Calculated properties

CCSD(T)//ωB97X-D3(BJ) run on the gas-phase dissociative electron attachment e⁻ + AsHF2 → AsHF + F⁻ (remark: not checked against measurements) finished: thermochemical threshold E_th(0 K) = 1.32 eV